First-principles data

compound	space group	case	functional	remark	result
α-quartz silicon dioxide	-	complex formed by substitutional carbon on the oxygen site and substitutional sulfur on the oxygen site (C_O–S_O), energetically preferred configuration in each charge state	DD-r²SCAN	not checked against measurements	V_rel (q = 0) 13.4 Å^3; formation energy sensitivity to equibiaxial tensile strain in the (001) plane for the defect with charge 0, ∂E_form/∂ε -27 meV/%; strain derivative of the defect formation energy for uniaxial stress along [100] (tensile strain positive), charge state 0, minimum over defect orientations -70 meV/%; maximum ∂E_form/∂ε over orientations, uniaxial tension along [100] with lateral relaxation, charge state 0 21 meV/%
amorphous phase of In-Ga-Zn-O with 3:2:1 cation stoichiometry	-	In atom (bonded to 6 O; 2.97 Å from the defect) at interstitial H (charge -1; as H on metal; nearest metals In at 1.8 Å, In at 1.9 Å, In at 2.7 Å, In at 3.0 Å and Zn at 3.2 Å)	DFT (r2SCAN)	not checked against measurements; a learned potential made the glass; usually not the lowest form at this charge; without the cell's charged background, about 0.2 eV higher per unit of positive charge; with the core hole its sign may differ	initial-state contribution to the In 1s binding energy shift from the average over In atoms in the defect-free film -0.30 eV; initial-state ΔBE(In 1s) vs. the same atom without the defect -0.09 eV
unsupported (001) nanosheet comprising 6 cationic layers of orthorhombic Pca21-Hf0.5Zr0.5O2	-	polar axis c, Hf and Zr in alternating planes, 1×2 cell, with 2 OH⁻ on the positive face and 2 H⁺ on the negative face, doped with 2 Dy for Hf and 1 O vacancy per 53 Å² cell, dopants in the outermost cation layer at the positive face	PBEsol on r²SCAN+rVV10 geometries	not checked against measurements; includes a lasting rearrangement of the host; sensitive to the arrangement of H	change in vacuum-level offset upon doping (positive-polarization face minus negative-polarization face) -0.19 eV
reaction SiN(CH3)2* + H* → HN(CH3)2* + Si* on Sc/Si-terminated ScSi(010) (axes c < a < b)	-	-	harmonic transition-state theory on r²SCAN+rVV10//rev-vdW-DF2	the same calculation in rev-vdW-DF2 missed its lab check on barriers; a lower path, on which other bonds change too, may exist	lg(kf/s⁻¹) at 200 °C, site-normalised, unit coverages -7.4; lg(kf/s⁻¹) at 300 °C, site-normalised, unit coverages -3.8; lg(kf/s⁻¹) at 400 °C, site-normalised, unit coverages -1.2; log10 of the backward rate constant in site⁻¹ s⁻¹ at 300 °C and unit coverages -4.5
the aqueous conversion of [Hg(C2H3N3)2(H2O)3]²⁺ (distorted square pyramidal, singlet, ligand bound by 2 ring N, protonated at ring N ×2) to [Hg(C2H3N3)2(H2O)2]²⁺ (seesaw, singlet, ligand bound by 2 ring N, protonated at ring N ×2)	-	balanced by liquid water; ligand, in any protonation state: 1,2,4-triazole	r²SCAN-D4/SMD//B3LYP-D4 with no outer waters	not checked against measurements; a structure keeps a stray imaginary mode	ΔG⦵ at 25 °C -10.5 kJ mol⁻¹
aqueous [RuI(H2O)5]⁺	-	octahedral, singlet	B3LYP-D4/C-PCM with no outer waters	-	O–H bond length for the most positively charged H 0.972 Å; ZPE 332.5 kJ mol⁻¹; Ru coordination number 6
InGaZnO4 (space group R3m) with 6.25% W substitution on the Ga sublattice (7.7×10²⁰ cm⁻³)	-	Ga and Zn on distinct layers, neutral supercell dopants, host r2SCAN lattice constants, 3m site symmetry, SOC neglected	TASK on r²SCAN geometries	not checked against measurements; another form is close in energy, and other methods may prefer it; one dopant per cell can't show mixed charge states	free electrons per dopant 1
gaseous Fe(C11H23ClGeN2)(CO)4 (C11H23ClGeN2 has SMILES CC(C)[N]1C(C(C)(C)C)=[N+](C(C)C)[Ge-]1[Cl])	-	from the crystal with space group Pbca, 8 formula units per primitive cell	rev-vdW-DF2	-	dipole moment magnitude 9.16 D; mean bond length ⟨d(Fe–C)⟩ 1.774 Å; mean bond length ⟨d(Fe–Ge)⟩ 2.284 Å
gas-phase ligand exchange In(CH3)3 + Al(N(CH3)2)3 → In(N(CH3)2)(CH3)2 + Al(N(CH3)2)2(CH3)	-	-	r²SCAN-D4//ωB97X-D3(BJ)	not checked against measurements	ΔH_rxn at 298 K 32.0 kJ mol⁻¹
(0001) face of 4H-SiC with each surface silicon capped by a single OH group	-	band of the O-H stretch of hydrogen-bonded OH bonded to Si (the highest in wavenumber of 3 such; one mode per cell) at the reacting site after the step O-H* + Hf(NMe2)4 → O-Hf(NMe2)3* + HNMe2, 1.0 nm² supercell	rev-vdW-DF2	not checked against measurements; an idealized termination; the product may have lower forms	infrared intensity per cell for polarization perpendicular to the surface 8.7 km/mol
bilayer of GaSe-type GaInS2 (S-Ga-In-S from the bottom) on GaSe-type GaInS2 (S-In-Ga-S from the bottom) in AbbA BaaB stacking	-	stacking notation starts at the bottom, capitals mark anions	optB86b-vdW	not checked against measurements	vertical distance between the nearest atomic planes of adjacent layers 3.104 Å; interlayer shear phonon frequency with the layers treated as rigid 14.9 cm^-1; rigid-layer LBM frequency 29.0 cm^-1
a 4-atom Zn cluster on bare wurtzite ZnO(10-10)	-	lowest form found, unreacted with the surface	DFT-PBEsol	the same calculation in r2SCAN+rVV10 missed its lab check	energy gain per atom on clustering of isolated adatoms (positive if clustering is favorable) 0.15 eV; reaction energy for cluster(N) → cluster(N−1) + isolated adatom, all adsorbed 0.67 eV; ΔE per atom relative to bulk metal 0.52 eV; Eb = (E_slab + n E_atom − E_cluster/slab)/n 1.06 eV; fragmentation energy, N → 2 + 2 atoms, both fragments adsorbed 0.81 eV
cubic Y2O3	Ia-3	Ca on Y's site next to Hf on Y's site, charge 0, on the Y site with 6 O at 2.25 to 2.33 Å and the Y site with 6 O at 2.28 Å, atom: Hf with 6 O at 2.05 to 2.21 Å, part of the defect	HSE06 ΔSCF on r²SCAN geometries	such values missed their lab check, which had only other elements; the frozen core may make Hf's shifts 10 to 20% too large	Hf 4f core-level shift with respect to Hf_Y in the +1 charge state -0.37 eV
initially bare monoclinic HfO2(-111), then modified (added HBr: 0.8 per nm²)	-	recoil ejection of H from the surface, kick along the outward normal to the H atom, which has 1 H-O bond to the surface and lies 0.39 Å below the highest atom, 1.31 nm² cell at 0 K, one trajectory after a recoil of 5.704 eV	r²SCAN molecular dynamics	-	perpendicular kinetic energy E⊥ of H at 1.74 fs 3.63 eV; perpendicular kinetic energy E⊥ of H at 4.18 fs 1.22 eV; perpendicular kinetic energy E⊥ of H at 9.28 fs 0.20 eV; perpendicular kinetic energy E⊥ of H at 18.51 fs 0.17 eV
RuTi	Pm-3m	Ta migration by the vacancy mechanism, starting from Ta on Ru's site and a vacancy of Ru, whose lowest pair has Ta moved to Ti's site	PBEsol on r²SCAN geometries	the same calculation in r2SCAN missed its lab check; an upper bound	extrinsic diffusion activation energy (fixed vacancy concentration) 4.16 eV
amorphous phase of In-Ga-Zn-O with 3:1:1 cation stoichiometry	-	Ga atom (with a share of the trapped electrons; neighbours O at 1.92, 1.94 and 2.04 Å; nearest metal In at 2.76 Å; 1.43 Å from the defect) at an O vacancy with one H 2.8 Å away (charge -1; as H on metal; the missing O was bonded to 3 In and 1 Ga; the metals nearest to the vacant site are Ga at 1.4 Å, In at 2.0 Å, In at 2.5 Å, In at 3.6 Å and Ga at 3.9 Å)	LAK on r²SCAN geometries	such values missed their lab check; a learned potential made the glass; metals trap two of the electrons, and in HSE06 such forms are almost never as stable as charge +1; the sign means little, as η is near 1	quadrupole interaction constant C_Q of the ⁷¹Ga nucleus 24.6 MHz; η (EFG) 0.93
amorphous In-Zn mixed oxide with a molar In-to-Zn ratio of 1:1	-	O atom (neighbours Zn at 1.88 Å (which has 4 O), In at 2.01 Å (4 O), In at 2.15 Å (6 O); 2.73 Å from the defect) at an O vacancy holding two H (charge 0; as two H on metals; the missing O was bonded to 3 In and 1 Zn; nearest metals Zn at 1.9 Å, In at 2.1 Å, In at 2.2 Å, In at 2.8 Å and In at 3.0 Å)	DFT (r2SCAN)	not checked against measurements; a learned potential made the glass; with the core hole its sign may differ	initial-state contribution to the O 1s binding energy shift from the average over O atoms in the defect-free film -0.17 eV; initial-state ΔBE(O 1s) vs. the same atom without the defect -0.38 eV
amorphous ZrO2 between Pt(111) electrodes	-	O atom (bonded to 3 Zr at 2.04 to 2.16 Å; 4.5 Å into the amorphous ZrO2 from the electrode's outer plane) in a stack	LAK ΔSCF on r²SCAN geometries	atoms' shifts narrowly missed their lab check; one small model of the interface; the oxide's binding energies are probably too high	O 1s BE (vs. EF, calibrated to one measured line) 529.20 eV
Si on Ga's site with added H near the interface of Al2O3 on GaN(0001)	-	3.5 Å into the GaN from interface 1, the Ga face, (0001), of GaN against Al2O3	hybrid DFT (HSE06)	one site in one model; a metastable level; the passivant doesn't stay bonded at the defect; this method missed its lab check	thermodynamic charge-state transition energy (+1/0) from the valence band top of GaN 1.39 eV
CH2CHCH2 adsorbed on Al/Ir-terminated IrAl(110) precovered with 5.9 Al(CH3) per nm²	-	1.02 nm² cell	rev-vdW-DF2	this method missed its lab check on clean surfaces; it binds differently on the clean surface	adsorption energy relative to that on the clean surface (positive = destabilized) 2.29 eV
the gas-phase ligand exchange GaH2(C2H5) + AlH3 → GaH3 + AlH2(C2H5)	-	-	collision-limit rate theory on ωB97M-V//ωB97X-D3(BJ)	not checked against measurements; no saddle was found, and the real rate may be far lower; the pair may be trapped as a complex	log10 of an upper bound on the high-pressure-limit rate coefficient in cm³ molecule⁻¹ s⁻¹ at 100 °C -9.4; log10 of an upper bound on the high-pressure-limit rate coefficient in cm³ molecule⁻¹ s⁻¹ at 200 °C -9.3; log10 of an upper bound on the high-pressure-limit rate coefficient in cm³ molecule⁻¹ s⁻¹ at 300 °C -9.3; log10 of an upper bound on the high-pressure-limit rate coefficient in cm³ molecule⁻¹ s⁻¹ at 400 °C -9.3
additional magnesium atom in the amorphous SnO2 matrix	-	defect charge +2, energetically preferred site of each cell, arithmetic mean over cells	DFT (r2SCAN)	a learned potential made the glass	Bader charge of Mg 1.76 e; total magnetic moment 0.0 μ_B
reaction HfCpCl3* + H* → HfCpCl2* + HCl* on Hf/N-terminated HfN(100)	-	-	harmonic transition-state theory on optB88-vdW//rev-vdW-DF2	the same calculation in rev-vdW-DF2 missed its lab check on barriers; freeing the products takes more than this barrier; only an estimate, as no saddle converged; a reactant or product has no intact minimum	lg(kf/s⁻¹) at 200 °C, site-normalised, unit coverages -16.0; lg(kf/s⁻¹) at 300 °C, site-normalised, unit coverages -10.9; lg(kf/s⁻¹) at 400 °C, site-normalised, unit coverages -7.2
MgO	Fm-3m	Cd on Mg's site, charge +1, spin 1/2, about D2h symmetry, nucleus: O with 5 Mg at 2.12 to 2.16 Å and 1 Cd at 2.14 Å, with the most spin, mean of 2 alike	PBEsol on HSE06 geometries	-	¹⁷O hyperfine coupling (Axx + Ayy + Azz)/3 -16.9 MHz; ¹⁷O anisotropic HFCC A_aniso (A∥ = A_iso + 2A_aniso) -27.6 MHz; CQ(¹⁷O) -4.65 MHz; Voronoi spin population of the atom 0.174 electrons